GeSi<sub>4</sub>C (010) surface (space group Imm2, no. 44), d<sub>slab</sub> = 7.3 Å; DFT (PBE) (remark: doubtful: it includes the strain energy of another functional's geometry); E<sub>surf</sub> 1.23 J/m^2